Crystal	Symmetry	System	Functional	Remark	Result
Ti2Ga5	P4/mbm	(100) facet, t_film = 18.1 Å	DFT (r2SCAN)	-	surface energy 1.65 J/m²
HfNbTa6C4	Cm	-	DFT (LDA)	doubtful: it includes the strain energy of another functional's geometry	energy of mixing from NbTa3C2 and HfTa3C2 in the C2/m structure -5.549 meV/atom
Ta2Nb2MoP5	P-6m2	lead substituting for tantalum, 1/6 substitution	PET-MAD-S 1.6 (machine-learned potential)	-	substitution energy 4.88 eV
V2Ru3Zn	P4/mmm	Cu substituting for Ru (next to 6 Ru and 8 V), 1 in 12	DFT (r2SCAN)	-	substitution energy 0.72 eV
Ti3Pd4Al	Pmma	-	DFT (r2SCAN)	-	lattice constant a 9.103 Å; lattice constant b 5.703 Å; lattice constant c 4.706 Å
Na2CaZn2O4	C2/m	neutral zinc self-interstitial, 27-atom host supercell, chemical potentials taken from the elemental phases	DFT-PBEsol	-	defect formation energy 1.85 eV
MnPdP	P-62m	neutral hydrogen interstitial, simulation box of 27 atoms	PBEsol+DMFT	-	largest lasting moment of a d shell in the paramagnet 2.127 μB; largest instantaneous moment of a d shell 2.679 μB
Au2Cu3	Immm	-	DFT-PBEsol	-	bulk modulus 164 GPa
Sc3ZnAl2	P4/mmm	(110) surface, 4.6 Å film	vdW-DF3-opt2	-	calculated band gap 0.00 eV
LiZn2AlO4	I-42m	neutral lithium-on-aluminum antisite, simulation box of 40 atoms	DFT-PBEsol	-	calculated widest gap near the Fermi level 2.362 eV; calculated gap between filled and empty levels 0.000 eV
Cd3S2Te	Imm2	(010) facet, t_film = 19.3 Å	DFT-PBEsol	-	ionization potential 5.28 eV
α-lithium nitridovanadate	-	neutral vacant vanadium site, 48-atom host supercell, chemical potentials taken from the elemental phases	DFT (LDA)	doubtful: it includes the strain energy of another functional's geometry	defect formation energy 13.00 eV
TlCuF3	I4/mcm	neutral vacant copper site, 30-atom host supercell, chemical potentials taken from the elemental phases	hybrid DFT (HSE06)	doubtful: it includes the strain energy of another functional's geometry	defect formation energy 2.06 eV
monoclinic VTe2	C2/m	sheet, 1 layer	PET-OMat-S (machine-learned potential)	doubtful: it includes the strain energy of another functional's geometry	energy of formation -0.32 eV per atom
β-tantalum heminitride	-	-	r²SCAN+SOC	-	density of states within about 0.4 eV of the Fermi level 0.347 states/eV per atom
Pb2SeTe	I41/amd	(110) facet, t_film = 8.9 Å	DFT-PBEsol	-	electron affinity 3.89 eV
WB (tungsten monoboride)	P21/m	-	DFT (r2SCAN)	-	density of states within about 0.4 eV of the Fermi level 0.361 states/eV per atom
Hf5Fe2Au	I4/mcm	-	r²SCAN-L	-	density of states within about 0.4 eV of the Fermi level 0.859 states/eV per atom
Ti4TaRu3Al2	P4mm	(110) facet, t_film = 6.4 Å	DFT-PBEsol	-	work function 4.49 eV
HfS2Cl2	-	nanosheet	DFT (LDA)	-	ionization potential 6.16 eV
TaTi2SiC4	P3m1	-	MACE-MPA-0 (machine-learned potential)	-	lowest optical phonon at the zone centre (negative if imaginary) 74.42 cm⁻¹
KNa3O2	Imma	-	MACE-MPA-0 (machine-learned potential)	-	transverse speed of sound in a polycrystal 2.784 km/s; elastic Debye temperature 344.6 K
Ta5Rh	Cmmm	(010) facet, t_film = 13.6 Å	r²SCAN+SOC	-	work function 4.78 eV
PtPd3Sb	C2/m	-	DFT (r2SCAN)	-	density of states within about 0.4 eV of the Fermi level 0.591 states/eV per atom